Computed values

* K2Ag2ThS4 in C2/m, no. 12: r2SCAN (remark: without LO-TO splitting) highest zone-center phonon 284 cm⁻¹
* La2LiZnSi2 in P-6m2, no. 187: PBEsol theoretical band gap 0.00 eV
* LiIrAs2O6 in R3, no. 146: PBEsol formation energy -1.19 eV per atom
* ZnAl4As4S in R3m, no. 160: PBEsol lowest optical phonon at the zone centre (negative if imaginary) 49.49 cm⁻¹